Compound  Case  Method  Remark  Removal energy at the easiest site found, with any ligands taken from the surface [eV]
initially adsorbate-free Si(111)-(2×2) with adatoms and rest atoms, bearing 5.9 adsorbed HF per nm²  removal of one surface atom as SiF2(g), 1.53 nm² cell  r²SCAN+rVV10  not checked against measurements; a rebuilt layer, which a real surface needn't reach; an upper bound  2.38
Ge(100)-(2×1):Cl (one Cl on each dimer atom) with 4.7 Cl per nm² replaced by F  removal of one surface atom as GeF2(g), 1.28 nm² cell  HSE06//r²SCAN+rVV10  not checked against measurements; an upper bound  2.33
initially bare 4H-SiC(11-20), after adsorbing 1.9 Cl per nm²  removal of one surface atom as SiCl(g), 1.07 nm² cell  HSE06//r²SCAN+rVV10  not checked against measurements; an upper bound  5.52